formula	case	method	remark	Ru 3d5/2 core-level shift with respect to the substrate line [eV]
clean RuAl(110)	surface Ru atom (bonded to 6 Al and 4 Ru, and to F and Si of the adsorbate; level with the adsorbate-free surface's top heavy atom) beside intact adsorbed SiF4, θ = 1.00 nm⁻²	PBEsol ΔSCF on r²SCAN+rVV10 geometries	its lab check passed, but had no case like this; partly dissociated, with a bond stretched by over 18%; at best metastable, as a reacted form is lower	-0.08